Computed values

PET-OMat-S (machine-learned potential) predicts that HfSi5CGe5 (P3m1) has a volume per atom of 21 Å^3/atom.

TASK predicts that C₂Cl₃N (Cmc2₁) (P = 3 GPa) has a computed band-gap energy of 5.3 eV.

r2SCAN+D3(BJ) predicts that C2H5Cl (P21/c) (at 2 GPa) (remark: without LO-TO splitting) has a highest-frequency Γ mode without LO–TO splitting of 3193 1/cm.

hybrid DFT (HSE06) predicts that Pb₅In₇ (Pmm2) ((001)-plane biaxial strain: +1.5%) (remark: doubtful) has a strain energy of 1.546 meV atom⁻¹.

MS2 predicts that MoSrPO₂ (P4/mmm) (P = 4 GPa) has a computed band-gap energy of 0.0 eV.

DFT (r2SCAN) gives NiRu₃MoSi₇ (Pmm2) a computed band-gap energy of 0.0 eV.

PET-OMAD-S+D3(BJ) (machine-learned potential) predicts that Hf₂N₂BrI (Pmm2) has a volume per atom of 21 Å^3/atom.

BLYP gives Fe₃Ir₄V (I4/mmm) (remark: not the ground state; doubtful: it includes the strain energy of another functional's geometry) an enthalpy of formation of -0.2 eV per atom.